With DFT (r2SCAN), we obtain for the symmetric tilt grain boundary in hcp Os with tilt axis [1-210] and grain boundary plane (10-16) a smallest distance between two Os atoms of 2.58 Å.